Simulation summary

[r2SCAN+rVV10] monoclinic Sm2SeCl4 (space group C2/c): formation enthalpy = -2.61 eV atom⁻¹
[r2SCAN+rVV10] AuSnSe (space group Pnma): d_NN(Au–Sn) = 2.68 Å, d_NN(Au–Se) = 2.69 Å